Computed values

When Ti3WGe3Si5 [No. 3] is calculated with PET-OMAD-S (machine-learned potential), the enthalpy of formation is -0.51 eV per atom.